First-principles data

r2SCAN predicts that substitutional Sn on the Ga site at the Ga core of the undissociated 60° dislocation in As1 Ga1 (space group No. 216) (Burgers vector 1/2⟨110⟩, line along ⟨110⟩, glide plane (111), core structure: glide set, with a 5/7 ring and a single period, one defect per 16.0 Å of line) has a distance from Sn to its nearest atom (at the core, charge -1) of 2.57 Å, a Löwdin charge of Sn (at the core, charge -1) of 0.26 e, a distance of its best site from the core's centre (charge -1) of 0.9 Å and an excess Voronoi volume of its best site in the clean core (charge -1) of 16.6 %.